Computed values

C6H4Cl2N2NiO (P2/c)
functional: r²SCAN+rVV10
area-normalized exfoliation energy: 22.6 meV/Å^2
E_exfoliation: 29 meV/atom
single-layer ionisation potential: 4.51 eV
monolayer electron affinity χ: 3.46 eV

YP₅O₁₄ (#15), self-trapped hole
functional: DFT (r2SCAN)
self-trapping energy E_ST: 1.08 eV
energy level above the valence band maximum: 2.59 eV
energy cost of the lattice distortion: 1.51 eV

Na₂UO₂(P₂O₇) (#33), substitutional N impurity at the O site (N_O), site 4a at 0.04 0.53 0.78
functional: r²SCAN with HSE06 band edges
transition level ε(+/0) measured from the VBM: 0.29 eV
transition level ε(+/0) measured down from the CBM: 4.02 eV
transition level ε(0/-) measured from the VBM: 2.09 eV
transition level ε(0/-) measured down from the CBM: 2.22 eV

Sr₃WN₄ (#31), substitutional vanadium impurity at the W site
functional: hybrid DFT (HSE06)
transition level ε(+/0) measured from the VBM: 0.22 eV
transition level ε(+/0) measured down from the CBM: 2.91 eV
transition level ε(0/-) measured from the VBM: 1.12 eV
transition level ε(0/-) measured down from the CBM: 2.01 eV